First-principles data

Calculations on Sc3GeSe2 [Immm] (+3% [100] uniaxial strain) with MACE-MPA-0 (machine-learned potential) yield an atomic volume of 21.0 Å^3/atom. With GGA-PBEsol, we obtain for Ag2SrTe2 [P-3m1] (remark: doubtful) a total (electronic + ionic) dielectric constant of 14.6. Calculations on PbBa4O5 [I4] (under biaxial strain of +1% in the (001) plane) with evGW0@r2SCAN yield a calculated lowest direct band-gap energy E_dir of 3.801 eV. With GGA-PBEsol, we obtain for AgPtSrGe2 [I-4m2] a compression modulus of 86 GPa. With evGW@r2SCAN, we obtain for ScCd3AlO6 [R3m] (at 12 GPa) a calculated band-gap energy of 2.46 eV. Calculations on AgCs2Cl [P4/mmm] with r2SCAN meta-GGA yield an atomic volume of 39.3 Å^3/atom. Calculations on ordered Si0.5Ge0.5 [P-6m2] with r2SCAN meta-GGA yield a unit-cell edge length a of 3.905 Å, a cell parameter along the c axis of 6.452 Å, a theoretical density of 3.925 g/cm3, an average nearest-neighbor distance ⟨dNN⟩ of 2.380 Å, a min. Si–1NN distance of 2.365 Å and a longest Si bond length in the first coordination shell of 2.396 Å. Calculations on Bi2Te3 [R-3c] with rSCAN yield a calculated lowest direct band-gap energy E_dir of 0.850 eV. As measured, Bi2Te3 (R-3m) has a smallest direct gap of 0.18 eV. With GGA-PBEsol, we obtain for HfSiC2 [P3m1] (+1% [0001] uniaxial strain) an energy difference ΔE with respect to the unstrained lattice of 0.581 meV/atom and a uniaxial stress σ (positive in tension) of 1.544 GPa. With r2SCAN meta-GGA, we obtain for In2S2Te [I41md] a formation energy of -0.65 eV/atom. Calculations on TaNb3 [P2/m] with PET-MAD-S 1.6 (machine-learned potential) (remark: without LO-TO splitting) yield a highest optical phonon frequency at Γ of 175 cm⁻¹. Calculations on Y3PdCu2 [P4/mmm] with GGA-PBEsol yield a minimum optical phonon frequency ω_min at the Γ point (imaginary modes negative) of 68.69 cm⁻¹, an ab-plane electron-phonon resistivity at 300 K of 23.32 uOhm cm, a phonon-limited electrical resistivity ρc at 300 K of 35.09 uOhm cm, an electron-phonon coupling constant λ of 0.505 and an electronic mean free path at T = 300 K of 4.598 nm. Calculations on Pb7Ge9 [P3m1] with HISS+SOC yield a calculated band-gap energy of 0.00 eV. With GGA-PBEsol, we obtain for SrPt2Ag3 [P6/mmm] a minimum optical phonon frequency ω_min at the Γ point (imaginary modes negative) of 55.06 cm⁻¹. With WC, we obtain for PbZnAg2Te4 [I-42m] (under 4 GPa pressure) an average DOS within approximately ±0.2 eV of the Fermi level of 0.297 states/eV per atom. With PET-OMAD-S (machine-learned potential), we obtain for TlScSe2 [P63/mmc] a formation energy of -1.25 eV/atom. With HSE06 hybrid DFT, we obtain for TiTaV2Ge2 [P4mm] a minimum optical phonon frequency ω_min at the Γ point (imaginary modes negative) of 95.79 cm⁻¹. With r2SCAN meta-GGA, we obtain for Hf2SbS [R3m] a formation energy of -0.96 eV/atom. With HSE06 hybrid DFT, we obtain for Ge3SeTe2 [P3m1] (under biaxial strain of +1.2% in the (0001) plane) a calculated lowest direct band-gap energy E_dir of 0.968 eV, an energy difference ΔE with respect to the unstrained lattice of 2.218 meV/atom and a ⟨σ∥⟩ (tension positive) of 1.137 GPa. Calculations on gray tin (Sn) with vdW-DF3-opt2 yield an average DOS within approximately ±0.2 eV of the Fermi level of 0.083 states/eV per atom. Calculations on Ag2InAlS2Se2 [P1] with evGW0@PBEsol yield a calculated lowest direct band-gap energy E_dir of 1.805 eV. Calculations on Ga2AlAs3 [P3m1] with optB88-vdW yield a calculated band-gap energy of 0.54 eV. With r2SCAN+D4, we obtain for ordered Sr0.5Ca0.5Bi2O4 [Cm] (under biaxial strain of +1.2% in the (100) plane) an energy difference ΔE with respect to the unstrained lattice of 1.455 meV/atom and a ⟨σ∥⟩ (tension positive) of 1.094 GPa. With r2SCAN meta-GGA, we obtain for InAl4P5 [I-4m2] an atomic volume of 21.5 Å^3/atom.